{"formula": "NbO2I2", "sg": "No. 2", "xc": "r²SCAN+D4", "mass density [g/cc]": 5.33, "energy relative to competing phases [meV per atom]": 46}
{"formula": "L-antimony(III) oxide fluoride", "xc": "r²SCAN+rVV10", "mass density [g/cc]": 5.38, "energy relative to competing phases [meV per atom]": -9, "energy of cohesion [eV atom⁻¹]": 4.12}
{"formula": "Na2MgSi5O12", "sg": "No. 13", "xc": "DFT (r2SCAN)", "mass density [g/cc]": 3.29, "energy relative to competing phases [meV per atom]": 13, "energy of cohesion [eV atom⁻¹]": 5.95}
{"formula": "ZrCu2Be", "sg": "No. 225", "xc": "DFT (PBE)", "mass density [g/cc]": 6.77, "energy relative to competing phases [meV per atom]": 124, "energy of cohesion [eV atom⁻¹]": 4.34, "N(E_F) [per eV per atom]": 0.33}